## diamond cubic Si (Fd-3m), Zn on Si's site next to interstitial Li, charge 0, spin 1/2, about C1 symmetry, nucleus: Si with 4 Si at 2.36 to 2.37 Å, 3.82 Å from the atom with the most spin
r2SCAN on HSE06 geometries results
remark: probably depends on the cell's size; the isotropic part lacks core polarization
Si-29 contact hyperfine constant: -12.3 MHz
²⁹Si anisotropic HFCC A_aniso (A∥ = A_iso + 2A_aniso): -4.24 MHz

## OH-terminated amorphous InGaZnO4 (6.9 OH nm⁻²), C atom (bonded to 2 H, C and In) of intact adsorbed (3-dimethylaminopropyl)dimethylindium, surface coverage 0.86 nm⁻²
r2SCAN ΔSCF on r2SCAN+rVV10 geometries results
remark: not checked against measurements; one small patch, and a learned potential made the glass; the surface is metastable, as it has a lower form; partly dissociated, with a bond stretched by over 18%; a bond of the surface opens
core-level C 1s binding-energy shift (relative to C bonded to 2 H, C and In in gaseous InMe2(dmp)): -0.52 eV
initial-state part of the C 1s shift (relative to C bonded to 2 H, C and In in gaseous InMe2(dmp)): 0.35 eV
final-state (screening) part of the C 1s shift (relative to C bonded to 2 H, C and In in gaseous InMe2(dmp)): -0.87 eV

## β-Si3N4, defect pair of substitutional germanium on the silicon site and substitutional hafnium on the silicon site (Ge_Si–Hf_Si), most favourable atomic arrangement for each defect charge
HSE06 results
remark: the pair may not be bound; its two charges lie on unlike sites or axes; not checked against measurements
(-2/0) transition level above the valence band: 4.38 eV
pressure coefficient of the (0/-2) transition level relative to the valence band maximum: 1 meV/GPa
∂(E_CBM − ε(0/-2))/∂P: 13 meV/GPa

## wurtzite AlN with Hf on 6.25% of the cation sites and compensating vacancies on 2.08% of the cation sites, (0001) film at +3% biaxial strain, one quasi-random Al44Hf3N48 cell, uniform polarization reversal through the layered hexagonal structure
r2SCAN+rVV10 results
saddle-point volume per cation site: 19.56 Å3
c/a (TS): 1.337
calculated Eg (at the transition state): 3.27 eV

## single Ir atom adsorbed on Al(111) at a biaxial strain of −3%
PBEsol results
remark: the same calculation in r2SCAN+rVV10 missed its lab check on metal adatoms
adatom adsorption energy, E_ads = E(slab+atom) − E(slab) − E(atom): -7.418 eV

## (Mg, Hf)-codoped w-GaN with Mg on 8.33% and Hf on 8.33% of cation sites, (0001) film, 0% biaxial strain, one Ga40Mg4Hf4N48 SQS, lowest-barrier unconstrained switching path found, 48 f.u.
HSE06 on r2SCAN+rVV10 geometries results
remark: not checked against measurements
energy barrier to polarisation reversal, ΔEb: 95.3 meV per formula unit

## alpha-GaN, defect pair of substitutional aluminum on the gallium site and substitutional lithium on the gallium site (Al_Ga–Li_Ga), charge -2, atom: N with 1 Al at 1.82 Å, 2 Ga at 1.88 to 1.89 Å and 1 Li at 2.05 Å, 1.8 Å from the defect
r2SCAN ΔSCF results
remark: such values missed their lab check
binding-energy shift of the N 1s photoemission peak from its position in the defect-free material: -1.91 eV
initial-state component of the nitrogen 1s XPS chemical shift, referenced to the defect-free host: -2.14 eV
screening contribution to the N 1s binding-energy shift with respect to the pristine crystal: 0.23 eV

## short-circuited TiN(111)/Al0.67Sc0.33N(0001)/TiN(111) capacitor with a wurtzite film and Ti-terminated electrodes, 8 cation planes thick, ordered alloy with zigzag chains of the rarer cation, rock-salt TiN strained to fit the film, single domain, with Y in place of all the outermost cations at its top interface, at the top electrode
RPBE on r2SCAN+rVV10 geometries results
remark: the same calculation in r2SCAN+rVV10 missed its lab check; the electrode is strained by up to 5.6%; an interface reacted; carriers spilled into the film in r2SCAN+rVV10, so barriers and fields reflect a pinned band edge, not the interface; includes any change in the interface's bonding
ΔΦB for electrons (P away from electrode − P toward electrode): -1.62 eV

## 3C-GaP, substitutional tin on the phosphorus site (Sn_P), charge 0, spin 1/2, about C1 symmetry, nucleus: Ga with 3 P at 2.35 to 2.36 Å and 1 Sn at 2.52 Å, 2.52 Å from the atom with the most spin
HSE06 results
remark: the isotropic part lacks core polarization
smallest-magnitude principal value of the ⁶⁹Ga hyperfine tensor: -44.3 MHz
⁶⁹Ga A-tensor eigenvalue of intermediate magnitude: -44.5 MHz
⁶⁹Ga A-tensor eigenvalue of largest magnitude: -45.9 MHz

## interstitial Ir in amorphous Na2Si2O5, defect charge +1, EF at mid-gap, mean over cells (lowest-energy site in each)
HSE06 on r2SCAN geometries results
remark: not checked against measurements; a learned potential made the glass
E_sol (ref. free Ir atom): -3.46 eV

## polar orthorhombic (Pca21) Hf0.5Zr0.5O2 with Al on 3.12% of the cation sites and P on 3.12% of the cation sites, stress-free, one quasi-random Hf15Zr15AlPO64 cell
r2SCAN+rVV10 results
mean static k value at fixed strain: 23.8
static relative permittivity εr along the long axis a at constant strain: 18.9
strain-clamped static dielectric constant εbb: 25.4
static dielectric tensor component ε33 at fixed strain, with 3 along the polar axis c: 27.0

## Zn-on-Al substitutional defect near the amorphous Al2O3/amorphous InGaZnO4 heterointerface, distance to interface 2 = 2.0 Å, in a-Al2O3, O coordination number 4
HSE06 results
remark: one site in one model; involves a charge at which the stack's own anions bond to each other; not converged with the cell's size; this method missed its lab check; includes rebonding
configuration coordinate displacement ΔQ for the +1/-1 transition: 16.1 amu^½ Å